Simulation summary

Crystal & Symmetry & System & Theory & Density of states within about 0.4 eV of the Fermi level [states/eV per atom] \\
\hline
Pd2TeSe & #187 & at a pressure of 3 GPa & GGA-PBEsol & 0.702 \\